crystal; symmetry; case; functional; remark; result; expt.
Mg5Zr4; I4/mmm; (101) surface, 7.6 Å film; HSE06; -; work function φ 3.61 eV; -
Ca2Mg4Zn; R-3m; -; LDA; -; volume per atom 24.3 A^3/atom; -
ZrNiBi; Cmcm; sheet, 1 layer; r2SCAN+D3(BJ); -; enthalpy of formation -0.33 eV per atom; -
FeIr2; P-3m1; point defect Ru_Fe, 1 in 9; HSEsol; -; "D(E) averaged from about 0.4 eV below to about 0.4 eV above E_F 0.681 states/eV per atom; spin polarization P close to the Fermi level 4.16 %; total spin moment per cell 27.13 μ_B; maximum site-projected spin moment 3.446 μ_B"; -
LuLi5; C2/m; -; PBEsol; -; volume per atom 21.1 A^3/atom; -
Cs2K2HgSb2; R-3m; -; r²SCAN; -; enthalpy of formation -0.58 eV per atom; -
Ir2ZnGa (110) surface; P4/mmm; 12.7 Å film; TM; doubtful; D(E) averaged from about 0.2 eV below to about 0.2 eV above E_F 0.567 states/eV per atom; -
UPt5; F-43m; -; WC; -; computed bandgap energy 0.00 eV; band gap = 0 eV (AuBe5 type, C15b, a metal, no gap)